{"formula": "α-cristobalite SiO2(101) with 4.9 single silanols per nm²", "case": "band of the Si-O stretch of OH bonded to Hf and Si (one mode per cell) at the reacting site after the step Hf-O-H* + Hf(NMe2)4 → Hf-O-Hf(NMe2)3* + HNMe2 (earlier: HfCl4 binds at O-H and loses Cl as HCl, then H2O replaces the grafted group's Cl with OH, releasing HCl (three times)), 1.6 nm² cell", "xc": "rev-vdW-DF2", "remark": "the product may have lower forms", "average bond length for the stretching mode [Å]": 1.680}
{"formula": "Si(100)-(2×1), with one H on each dimer atom", "case": "band of the Si-N stretch of N bonded to two C and Si (mixed with the N-C stretch of CH3 bonded to N; N-C stretch of CH2 bonded to C and N; one mode per cell) at the reacting site after the step Si-H* + Hf(NEtMe)4 → Si-NEtMe* + HfH(NEtMe)3, 1.2 nm² cell", "xc": "r2SCAN+rVV10", "remark": "the product may have lower forms", "average bond length for the stretching mode [Å]": 1.731, "Cartesian IFC between the bonded atoms in the bond direction [eV/Å²]": 20.1, "contribution of the assigned motion to the band [%]": 44}